At the DFT (r2SCAN) level, Ta14AuS2 (#148) shows a volume-normalised absorption cross-section of a small spherical particle in water over 400–700 nm of 11 μm²/μm³ and a volume-normalised absorption cross-section of a small spherical particle in water over 700–1350 nm of 3.8 μm²/μm³.